compound	space group	method	result
Rb2PbSn2Se4	C2/m	r2SCAN with spin–orbit coupling	spin-splitting energy ΔE (VB) 0.00 meV; valence-band linear Rashba/Dresselhaus spin-splitting coefficient 0.00 eV Å; conduction-band spin splitting Δ_c 0.00 meV; linear spin-splitting coefficient of the conduction band 0.00 eV Å
B2BaO6Pt	R-3	r2SCAN with spin–orbit coupling	spin-splitting energy ΔE (VB) 0.00 meV; valence-band linear Rashba/Dresselhaus spin-splitting coefficient 0.00 eV Å; conduction-band spin splitting Δ_c 0.00 meV; linear spin-splitting coefficient of the conduction band 0.00 eV Å
C14H12Cl2OS	P1	r2SCAN with spin–orbit coupling	spin-splitting energy ΔE (VB) 0.00 meV; conduction-band spin splitting Δ_c 0.00 meV
AsBiSe3	P2_1/m	r2SCAN with spin–orbit coupling	spin-splitting energy ΔE (VB) 0.00 meV; valence-band linear Rashba/Dresselhaus spin-splitting coefficient 0.00 eV Å; conduction-band spin splitting Δ_c 0.00 meV; linear spin-splitting coefficient of the conduction band 0.00 eV Å